Computed values

[BaF(H2O)7]⁺ in aqueous solution, singlet complex with a dodecahedral structure by B3LYP-D4/C-PCM with 12 explicit outer waters => number of hydrogen bonds accepted from the outer waters 8